Relaxed structures from a DFT study of these cases, among others:
- the reaction O(surface) + 2 HF(g) → 2 F(surface) + H2O(g) on a rearranged form of amorphous HfO2 with F, after replacing 0.8 O per nm² by 2 F each
- the reaction O(surface) + F2(g) → 2 F(surface) + 1/2 O2(g) on a rearranged form of amorphous HfO2 with F, after replacing 0.8 O per nm² by 2 F each
- the removal of one surface atom as HfF4(g) on a rearranged form of amorphous HfO2 with F, after replacing 0.8 O per nm² by 2 F each
- a rearranged form of amorphous HfO2 with F, after replacing 1.7 O per nm² by 2 F each
- the reaction O(surface) + 2 HF(g) → 2 F(surface) + H2O(g) on a rearranged form of amorphous HfO2 with F, after replacing 2.5 O per nm² by 2 F each
- the reaction O(surface) + F2(g) → 2 F(surface) + 1/2 O2(g) on a rearranged form of amorphous HfO2 with F, after replacing 2.5 O per nm² by 2 F each
- the removal of one surface atom as HfF4(g) on a rearranged form of amorphous HfO2 with F, after replacing 2.5 O per nm² by 2 F each
- the reaction O(surface) + 2 HF(g) → 2 F(surface) + H2O(g) on a rearranged form of amorphous HfO2 with F, after replacing 3.3 O per nm² by 2 F each

They can include metastable forms and reference structures, such as a clean host or a free molecule. Learned potentials proposed many of the starting structures, and made any amorphous part.

The surface at one coverage (F10H6Hf28O54), relaxed in r2SCAN+rVV10 with the first 49 atoms held:
98
Lattice="11.0452 0 0 -0.3012 10.8186 0 0 0 32" pbc="T T F"
H 3.936 6.808 2
O 4.147 7.473 2.655
H 0.503 1.544 3.021
H 2.618 3.776 3.005
O 1.034 0.885 3.479
O 1.971 3.436 3.627
H 6.892 8.544 3.691
O 1.544 9.102 3.87
O 9.528 8.735 4.066
Hf 3.057 7.979 4.209
H 4.377 10.627 4.22
O 2.018 6.307 4.3
O 4.565 9.685 4.311
O 6.901 8.257 4.61
Hf -0.088 9.996 4.559
O 10.165 4.413 4.75
Hf 2.333 1.742 4.914
O 4.261 1.958 4.916
Hf 1.026 4.792 4.981
H 6.879 6.044 4.958
O 9.872 0.572 5.287
O 6.962 5.309 5.578
O 7.571 2.533 5.751
Hf 8.725 8.243 5.782
O 1.72 0.124 5.932
Hf 5.617 9.168 6.042
O 1.548 3.061 6.13
Hf 8.717 4.309 6.109
O 3.958 7.954 6.117
Hf 5.618 2.347 6.356
O 9.403 6.454 6.389
O 10.53 9.066 6.431
O 5.564 0.263 6.567
Hf 8.797 1.012 6.78
O 7.66 9.826 6.836
O 0.983 5.385 6.872
O 5.046 4.194 6.951
O 6.887 7.56 6.973
O 9.74 2.813 7.215
Hf 6.206 5.764 7.69
O 1.466 8.172 7.661
Hf 0.733 10.249 7.7
Hf -0.152 6.857 7.828
Hf 0.517 3.438 7.92
O 7.726 4.499 7.956
O 4.279 2.079 8.061
O 6.846 1.814 8.203
Hf 3.387 7.977 8.179
O 5.192 9.052 8.168
O 10.033 0.146 8.24
O 1.018 1.482 8.346
O 4.194 6.116 8.362
Hf 5.155 0.308 8.615
O 10.305 5.045 8.616
O 2.814 10.224 8.578
O 9.343 8.114 8.73
Hf 7.337 8.742 8.746
Hf 4.121 3.992 8.907
O 2.144 3.973 9.121
O 6.724 6.905 9.406
O 6.674 10.537 9.447
Hf 7.537 3.067 9.544
O 5.94 4.502 9.729
O 0.485 9.849 9.856
Hf 10.838 1.034 10.01
O 0.299 6.946 9.963
O 8.902 1.673 10.155
O -0.015 3.154 10.199
O 2.885 8.093 10.159
O 4.533 0.178 10.559
Hf 10.224 5.181 10.599
Hf 9.891 8.543 10.712
Hf 2.358 10.254 10.738
O 7.87 8.937 10.786
O 3.955 2.937 10.899
O 8.387 4.364 10.876
O 1.654 1.289 11.04
O 6.592 1.953 10.994
Hf 7.91 0.169 11.128
Hf 1.89 3.425 11.094
O 3.204 5.35 11.093
Hf 7.074 5.932 11.068
O 8.956 6.702 11.28
O 9.623 10.541 11.413
Hf 1.896 6.918 11.46
O 0.765 5.079 11.776
Hf 4.937 1.573 11.996
F 5.429 6.679 12.086
F 0.039 7.869 12.264
F 2.154 8.944 12.283
F 6.251 4.517 12.41
F 6.539 0.148 12.686
F 3.464 0.399 12.739
Hf 4.258 4.934 12.863
F 2.572 3.7 13.076
F 2.847 6.519 13.247
F 4.84 2.922 13.523
F 4.686 5.454 14.63

The surface at one coverage (F12H6Hf28O53), relaxed in r2SCAN+rVV10 with the first 49 atoms held:
99
Lattice="11.0452 0 0 -0.3012 10.8186 0 0 0 32" pbc="T T F"
H 3.936 6.808 2
O 4.147 7.473 2.655
H 0.503 1.544 3.021
H 2.618 3.776 3.005
O 1.034 0.885 3.479
O 1.971 3.436 3.627
H 6.892 8.544 3.691
O 1.544 9.102 3.87
O 9.528 8.735 4.066
Hf 3.057 7.979 4.209
H 4.377 10.627 4.22
O 2.018 6.307 4.3
O 4.565 9.685 4.311
O 6.901 8.257 4.61
Hf -0.088 9.996 4.559
O 10.165 4.413 4.75
Hf 2.333 1.742 4.914
O 4.261 1.958 4.916
Hf 1.026 4.792 4.981
H 6.879 6.044 4.958
O 9.872 0.572 5.287
O 6.962 5.309 5.578
O 7.571 2.533 5.751
Hf 8.725 8.243 5.782
O 1.72 0.124 5.932
Hf 5.617 9.168 6.042
O 1.548 3.061 6.13
Hf 8.717 4.309 6.109
O 3.958 7.954 6.117
Hf 5.618 2.347 6.356
O 9.403 6.454 6.389
O 10.53 9.066 6.431
O 5.564 0.263 6.567
Hf 8.797 1.012 6.78
O 7.66 9.826 6.836
O 0.983 5.385 6.872
O 5.046 4.194 6.951
O 6.887 7.56 6.973
O 9.74 2.813 7.215
Hf 6.206 5.764 7.69
O 1.466 8.172 7.661
Hf 0.733 10.249 7.7
Hf -0.152 6.857 7.828
Hf 0.517 3.438 7.92
O 7.726 4.499 7.956
O 4.279 2.079 8.061
O 6.846 1.814 8.203
Hf 3.387 7.977 8.179
O 5.192 9.052 8.168
O 10.035 0.146 8.235
O 4.165 6.117 8.348
O 1.022 1.484 8.352
Hf 5.184 0.313 8.612
O 10.307 5.043 8.602
O 2.813 10.22 8.584
O 9.344 8.139 8.698
Hf 4.106 3.969 8.837
Hf 7.315 8.701 8.766
O 2.12 3.973 9.166
O 6.734 6.88 9.452
O 6.656 10.519 9.47
Hf 7.488 3.123 9.567
O 5.858 4.426 9.659
O 0.341 6.962 9.933
O 0.484 9.859 9.852
Hf 10.786 1.03 9.992
O 8.861 1.675 10.147
O -0.051 3.127 10.195
O 2.868 8.103 10.181
O 4.5 0.26 10.541
Hf 10.222 5.165 10.574
Hf 9.88 8.572 10.666
Hf 2.357 10.279 10.718
O 7.872 8.933 10.787
O 8.365 4.412 10.911
O 6.575 1.962 11.012
O 3.914 3.021 10.965
F 3.145 5.399 10.991
Hf 7.889 0.175 11.14
O 1.615 1.282 11.054
Hf 1.838 3.348 11.091
O 9.1 6.736 11.146
Hf 7.156 6.078 11.292
O 9.605 10.559 11.408
Hf 1.78 7.033 11.467
O 0.804 5.099 11.72
F 5.108 6.521 11.834
Hf 4.928 1.605 12.011
F 0.053 7.925 12.261
F 2.141 8.989 12.297
F 6.226 4.489 12.394
F 6.493 0.157 12.686
F 3.453 0.42 12.732
Hf 4.294 4.931 12.894
F 2.554 3.782 13.034
F 7.32 6.89 13.02
F 2.829 6.465 13.155
F 4.805 2.924 13.568
F 4.692 5.412 14.649

The surface at one coverage (F12H6Hf28O53), relaxed in r2SCAN+rVV10 with the first 49 atoms held:
99
Lattice="11.0452 0 0 -0.3012 10.8186 0 0 0 32" pbc="T T F"
H 3.936 6.808 2
O 4.147 7.473 2.655
H 0.503 1.544 3.021
H 2.618 3.776 3.005
O 1.034 0.885 3.479
O 1.971 3.436 3.627
H 6.892 8.544 3.691
O 1.544 9.102 3.87
O 9.528 8.735 4.066
Hf 3.057 7.979 4.209
H 4.377 10.627 4.22
O 2.018 6.307 4.3
O 4.565 9.685 4.311
O 6.901 8.257 4.61
Hf -0.088 9.996 4.559
O 10.165 4.413 4.75
Hf 2.333 1.742 4.914
O 4.261 1.958 4.916
Hf 1.026 4.792 4.981
H 6.879 6.044 4.958
O 9.872 0.572 5.287
O 6.962 5.309 5.578
O 7.571 2.533 5.751
Hf 8.725 8.243 5.782
O 1.72 0.124 5.932
Hf 5.617 9.168 6.042
O 1.548 3.061 6.13
Hf 8.717 4.309 6.109
O 3.958 7.954 6.117
Hf 5.618 2.347 6.356
O 9.403 6.454 6.389
O 10.53 9.066 6.431
O 5.564 0.263 6.567
Hf 8.797 1.012 6.78
O 7.66 9.826 6.836
O 0.983 5.385 6.872
O 5.046 4.194 6.951
O 6.887 7.56 6.973
O 9.74 2.813 7.215
Hf 6.206 5.764 7.69
O 1.466 8.172 7.661
Hf 0.733 10.249 7.7
Hf -0.152 6.857 7.828
Hf 0.517 3.438 7.92
O 7.726 4.499 7.956
O 4.279 2.079 8.061
O 6.846 1.814 8.203
Hf 3.387 7.977 8.179
O 5.192 9.052 8.168
O 10.003 0.185 8.223
O 4.208 6.145 8.346
O 1.017 1.5 8.391
O 10.297 5.028 8.631
O 2.79 10.195 8.624
Hf 5.22 0.329 8.656
Hf 4.004 3.971 8.779
O 9.415 8.125 8.78
Hf 7.357 8.718 8.805
O 2.026 4.062 9.177
O 6.909 6.784 9.389
Hf 7.507 3.167 9.57
O 6.622 10.456 9.629
O 5.752 4.259 9.749
O 0.424 9.874 9.72
O 0.405 6.841 9.926
Hf 10.741 1.029 9.992
O 8.826 1.736 10.22
O 2.96 8.097 10.202
O -0.054 3.105 10.285
O 3.787 2.784 10.512
F 4.395 0.161 10.582
Hf 10.308 5.112 10.62
Hf 10.081 8.553 10.741
Hf 2.194 10.056 10.72
O 8.321 4.692 10.796
O 7.912 8.613 10.866
F 3.412 5.374 10.953
O 1.577 1.129 11.143
O 6.507 2.103 11.107
Hf 1.922 3.199 11.103
Hf 7.409 6.582 11.314
F 5.369 7.498 11.28
O 9.543 10.478 11.284
Hf 7.871 0.326 11.374
Hf 1.921 6.842 11.383
O 9.457 6.769 11.617
O 0.961 5.017 11.782
O 0.945 8.567 11.831
Hf 5.161 3.364 11.855
F 6.113 5.142 12.292
F 5.987 10.063 12.435
F 3.357 9.678 12.528
F 3.105 3.459 12.769
F 3.323 7.153 12.953
Hf 4.938 8.465 13.008
F 8.175 0.979 13.145
F 6.799 7.494 13.181
F 5.412 2.557 13.553
F 4.911 8.489 14.884

The surface at one coverage (F14H6Hf28O52), relaxed in r2SCAN+rVV10 with the first 49 atoms held:
100
Lattice="11.0452 0 0 -0.3012 10.8186 0 0 0 32" pbc="T T F"
H 3.936 6.808 2
O 4.147 7.473 2.655
H 0.503 1.544 3.021
H 2.618 3.776 3.005
O 1.034 0.885 3.479
O 1.971 3.436 3.627
H 6.892 8.544 3.691
O 1.544 9.102 3.87
O 9.528 8.735 4.066
Hf 3.057 7.979 4.209
H 4.377 10.627 4.22
O 2.018 6.307 4.3
O 4.565 9.685 4.311
O 6.901 8.257 4.61
Hf -0.088 9.996 4.559
O 10.165 4.413 4.75
Hf 2.333 1.742 4.914
O 4.261 1.958 4.916
Hf 1.026 4.792 4.981
H 6.879 6.044 4.958
O 9.872 0.572 5.287
O 6.962 5.309 5.578
O 7.571 2.533 5.751
Hf 8.725 8.243 5.782
O 1.72 0.124 5.932
Hf 5.617 9.168 6.042
O 1.548 3.061 6.13
Hf 8.717 4.309 6.109
O 3.958 7.954 6.117
Hf 5.618 2.347 6.356
O 9.403 6.454 6.389
O 10.53 9.066 6.431
O 5.564 0.263 6.567
Hf 8.797 1.012 6.78
O 7.66 9.826 6.836
O 0.983 5.385 6.872
O 5.046 4.194 6.951
O 6.887 7.56 6.973
O 9.74 2.813 7.215
Hf 6.206 5.764 7.69
O 1.466 8.172 7.661
Hf 0.733 10.249 7.7
Hf -0.152 6.857 7.828
Hf 0.517 3.438 7.92
O 7.726 4.499 7.956
O 4.279 2.079 8.061
O 6.846 1.814 8.203
Hf 3.387 7.977 8.179
O 5.192 9.052 8.168
O 9.999 0.199 8.236
O 4.203 6.12 8.339
O 1.028 1.523 8.372
O 10.317 5.017 8.628
O 2.817 10.174 8.556
Hf 5.159 0.314 8.708
Hf 4.056 3.974 8.803
O 9.394 8.07 8.799
Hf 7.369 8.7 8.759
F 2.065 4.438 8.932
O 6.762 6.84 9.414
O 6.721 10.454 9.539
Hf 7.471 3.169 9.555
O 5.775 4.245 9.652
O 0.436 9.852 9.695
O 0.458 6.847 9.9
Hf 10.754 1.048 10
O 0.125 3.124 10.236
O 3.04 8.112 10.223
O 8.786 1.716 10.335
F 3.319 3.048 10.549
O 4.299 0.42 10.551
Hf 10.428 5.101 10.611
O 8.394 4.669 10.734
Hf 2.282 10.116 10.723
F 6.287 1.859 10.835
Hf 10.19 8.539 10.753
O 7.942 8.626 10.902
O 1.449 1.008 11.142
F 3.697 5.526 11.074
Hf 7.571 6.519 11.206
Hf 7.941 0.056 11.27
O 9.612 10.447 11.349
Hf 1.989 6.898 11.42
O 9.582 6.748 11.63
O 1.087 5.042 11.695
Hf 1.659 2.944 11.881
O 0.964 8.541 11.858
F 5.84 10.089 12.053
Hf 5.019 0.993 12.487
O 6.204 6.085 12.479
F 3.242 10.127 12.551
F 3.158 1.774 12.819
F 5.268 3.208 12.751
F 7.332 1.147 12.864
Hf 4.592 5.135 13.038
F 0.196 2.67 13.07
F 3.199 6.755 13.112
F 2.803 4.089 13.222
F 5.107 0.609 14.326
F 4.811 5.265 14.895

The surface at one coverage (F16H6Hf28O51), relaxed in r2SCAN+rVV10 with the first 49 atoms held:
101
Lattice="11.0452 0 0 -0.3012 10.8186 0 0 0 32" pbc="T T F"
H 3.936 6.808 2
O 4.147 7.473 2.655
H 0.503 1.544 3.021
H 2.618 3.776 3.005
O 1.034 0.885 3.479
O 1.971 3.436 3.627
H 6.892 8.544 3.691
O 1.544 9.102 3.87
O 9.528 8.735 4.066
Hf 3.057 7.979 4.209
H 4.377 10.627 4.22
O 2.018 6.307 4.3
O 4.565 9.685 4.311
O 6.901 8.257 4.61
Hf -0.088 9.996 4.559
O 10.165 4.413 4.75
Hf 2.333 1.742 4.914
O 4.261 1.958 4.916
Hf 1.026 4.792 4.981
H 6.879 6.044 4.958
O 9.872 0.572 5.287
O 6.962 5.309 5.578
O 7.571 2.533 5.751
Hf 8.725 8.243 5.782
O 1.72 0.124 5.932
Hf 5.617 9.168 6.042
O 1.548 3.061 6.13
Hf 8.717 4.309 6.109
O 3.958 7.954 6.117
Hf 5.618 2.347 6.356
O 9.403 6.454 6.389
O 10.53 9.066 6.431
O 5.564 0.263 6.567
Hf 8.797 1.012 6.78
O 7.66 9.826 6.836
O 0.983 5.385 6.872
O 5.046 4.194 6.951
O 6.887 7.56 6.973
O 9.74 2.813 7.215
Hf 6.206 5.764 7.69
O 1.466 8.172 7.661
Hf 0.733 10.249 7.7
Hf -0.152 6.857 7.828
Hf 0.517 3.438 7.92
O 7.726 4.499 7.956
O 4.279 2.079 8.061
O 6.846 1.814 8.203
Hf 3.387 7.977 8.179
O 5.192 9.052 8.168
O 10.026 0.202 8.214
O 4.228 6.125 8.349
O 1.045 1.534 8.373
O 2.824 10.172 8.549
O 10.321 5.018 8.616
Hf 5.175 0.298 8.693
Hf 4.062 3.959 8.814
O 9.393 8.098 8.79
Hf 7.358 8.711 8.783
F 2.076 4.428 8.931
O 6.829 6.799 9.425
Hf 7.494 3.167 9.556
O 6.686 10.45 9.564
O 5.766 4.19 9.722
O 0.455 9.857 9.688
O 0.43 6.858 9.898
Hf 10.774 1.057 9.989
O 0.133 3.146 10.247
O 3.027 8.133 10.218
O 8.818 1.726 10.276
O 4.299 0.462 10.526
F 3.325 3.024 10.571
Hf 10.409 5.11 10.599
O 8.398 4.699 10.662
Hf 10.168 8.54 10.736
Hf 2.274 10.136 10.699
O 7.929 8.619 10.924
F 3.668 5.521 10.962
O 1.466 1.043 11.138
F 6.441 1.823 11.086
Hf 7.991 0.092 11.326
Hf 7.525 6.51 11.257
O 9.652 10.44 11.294
Hf 1.963 6.926 11.411
O 9.525 6.751 11.621
O 1.059 5.074 11.712
Hf 1.644 3.001 11.892
O 0.948 8.557 11.852
F 5.61 6.996 11.996
F 5.874 10.307 12.185
Hf 4.87 1.096 12.456
F 3.211 10.221 12.56
F 5.151 3.224 12.653
F 6.794 5.124 12.658
Hf 4.691 5.244 12.838
F 3.03 1.828 12.95
F 8.049 1.007 13.013
F 3.205 6.793 13.035
F 0.225 2.738 13.121
F 2.934 4.226 13.122
F 5.273 0.843 14.276
F 4.93 5.538 14.664

The surface at one coverage (F20H6Hf28O49), relaxed in r2SCAN+rVV10 with the first 49 atoms held:
103
Lattice="11.0452 0 0 -0.3012 10.8186 0 0 0 32" pbc="T T F"
H 3.936 6.808 2
O 4.147 7.473 2.655
H 0.503 1.544 3.021
H 2.618 3.776 3.005
O 1.034 0.885 3.479
O 1.971 3.436 3.627
H 6.892 8.544 3.691
O 1.544 9.102 3.87
O 9.528 8.735 4.066
Hf 3.057 7.979 4.209
H 4.377 10.627 4.22
O 2.018 6.307 4.3
O 4.565 9.685 4.311
O 6.901 8.257 4.61
Hf -0.088 9.996 4.559
O 10.165 4.413 4.75
Hf 2.333 1.742 4.914
O 4.261 1.958 4.916
Hf 1.026 4.792 4.981
H 6.879 6.044 4.958
O 9.872 0.572 5.287
O 6.962 5.309 5.578
O 7.571 2.533 5.751
Hf 8.725 8.243 5.782
O 1.72 0.124 5.932
Hf 5.617 9.168 6.042
O 1.548 3.061 6.13
Hf 8.717 4.309 6.109
O 3.958 7.954 6.117
Hf 5.618 2.347 6.356
O 9.403 6.454 6.389
O 10.53 9.066 6.431
O 5.564 0.263 6.567
Hf 8.797 1.012 6.78
O 7.66 9.826 6.836
O 0.983 5.385 6.872
O 5.046 4.194 6.951
O 6.887 7.56 6.973
O 9.74 2.813 7.215
Hf 6.206 5.764 7.69
O 1.466 8.172 7.661
Hf 0.733 10.249 7.7
Hf -0.152 6.857 7.828
Hf 0.517 3.438 7.92
O 7.726 4.499 7.956
O 4.279 2.079 8.061
O 6.846 1.814 8.203
Hf 3.387 7.977 8.179
O 5.192 9.052 8.168
O 9.897 0.138 8.328
O 0.909 1.436 8.329
O 4.166 6.129 8.308
Hf 5.163 0.346 8.644
O 10.291 5.051 8.595
O 2.836 10.263 8.569
O 9.339 8.091 8.663
Hf 7.337 8.695 8.738
Hf 3.981 4 8.79
O 2.028 3.985 9.197
O 6.803 6.831 9.415
Hf 7.392 3.252 9.546
F 6.72 10.495 9.518
O 5.746 4.38 9.629
O 0.478 9.819 9.8
O 0.371 6.944 9.891
Hf 10.7 0.98 10.037
O 2.884 8.09 10.13
F 8.776 1.812 10.193
O 10.926 3.095 10.179
O 4.612 0.17 10.584
Hf 10.306 5.12 10.571
Hf 10.04 8.499 10.571
F 3.742 2.883 10.686
O 8.314 4.634 10.747
Hf 2.422 10.316 10.706
O 7.895 8.617 10.767
O 1.58 1.159 10.873
F 6.279 2.107 10.86
F 3.426 5.43 10.948
Hf 1.734 3.2 11.309
Hf 7.385 6.484 11.334
O 9.549 10.367 11.415
O 9.383 6.741 11.453
Hf 1.934 6.999 11.467
O 0.964 5.158 11.644
F 5.311 6.763 11.822
F 0.327 8.088 12.167
F 2.467 9.047 12.289
F 5.807 9.873 12.329
Hf 5.351 1.048 12.414
Hf 7.872 9.852 12.504
F 3.391 0.736 12.613
F 7.563 0.95 12.624
F 0.522 2.681 12.719
F 6.663 5.052 12.684
Hf 4.582 5.068 12.836
F 5.21 3.064 12.921
F 2.916 3.873 12.931
F 7.423 7.81 12.996
F 3.042 6.528 13.111
F 8.777 9.764 14.144
F 5.503 0.719 14.27
F 4.778 5.373 14.657
